Calculated properties

Crystal & Symmetry & System & Theory & Surface relaxation Δz of the outer Co atoms (relative to the slab center, outward positive) [angstrom] \\
\hline
Co3Si & P63/mmc & (10-11) surface, ending in 2 Co over CoSi & r²SCAN & -0.17 \\